AlB2-type chromium diboride, -0.5% uniaxial strain along [0001] | LAK | total magnetic moment per atom: 0.00 μ_B/atom
ZrMn6GaSn5 (P-6m2) | HSE | density of states N(E) averaged over approximately E_F ± 0.4 eV: 0.327 states/eV per atom | near-E_F spin polarization: -18.86 % | maximum site-projected spin moment: 4.150 μB
ZrTiSe2Te2 (P-3m1, No. 164) | r2SCAN+rVV10 | density: 5.849 g/cm3 | mean nearest-neighbour (NN) spacing: 2.738 Å | lattice parameter a: 3.759 Å | unit-cell parameter c: 12.81 Å | avg. NN distance at the Ti site (6 neighbors): 2.603 Å
Al3S4 (aluminum sulfide) (C2/m, No. 12) | vdW-DF2 (remark: doubtful: it includes the strain energy of another functional's geometry) | formation energy from the elements: -1.11 eV atom⁻¹
Fr2NiH4 (francium nickel hydride) (I4/mmm, No. 139), at 3 GPa | r²SCAN | median photon energy of the optical transitions: 7.561 eV
MgLa2CrO6 (R-3) | HSE12s | maximum site-projected spin moment: 2.000 μB
WAs (Cmcm), +3% biaxial strain in the (001) plane, other dimensions held | SCAN | calculated band gap E_g: 0.00 eV
CsICl6 (R-3, No. 148), -3% biaxial strain in the (0001) plane | PET-MAD-S 1.6 (machine-learned potential) | E_strained − E_unstrained: 3.953 meV atom⁻¹ | ⟨σ_∥⟩ (tension positive): -0.738 GPa
NaGeO (I4/mmm, No. 139) | r²SCAN | average volume per atom: 16.6 Å³/atom
zinc-blende cadmium selenide (F-43m, No. 216) | HSE | calculated E_g^dir: 1.567 eV; vs experiment: band gap 1.7 eV (sphalerite, 300 K, direct)
HgMg2Zn2STe4 (P1, No. 1), on the lattice of HgZn2Cd2STe4 | HSE | calculated band gap E_g: 1.84 eV
neodymium cuprate (I4/mmm, No. 139), at 6 GPa | HSE (remark: doubtful) | total magnetic moment per atom: 0.71 μ_B/atom
La2Cu4P3 (lanthanum copper phosphide) (I-4m2, No. 119) | GGA-PBEsol | calculated band gap E_g: 0.00 eV
MgCd3SeTe3 (P3m1, No. 156), -2.4% biaxial strain in the (0001) plane | HSE | calculated E_g^dir: 1.386 eV | median photon energy of the optical transitions: 5.649 eV | E_strained − E_unstrained: 9.523 meV atom⁻¹ | ⟨σ_∥⟩ (tension positive): -1.836 GPa
PbSn2HgSe4 (lead tin mercury selenide) (Cmmm, No. 65) | rSCAN | density of states N(E) averaged over approximately E_F ± 0.2 eV: 0.115 states/eV per atom
TaRuCu3Pt (Cc) | PET-MAD-S 1.6 (machine-learned potential) | average volume per atom: 13.4 Å³/atom